We ran DFT (PBEsol) on quaternary Heusler CrFeCoGa in F-43m (remark: doubtful) and found that its mean density of states in a window of roughly ±0.2 eV centred on E_F is 1.363 states/eV per atom, its spin polarization near the Fermi level is -3.15 % and its maximum local spin moment is 2.217 Bohr magnetons.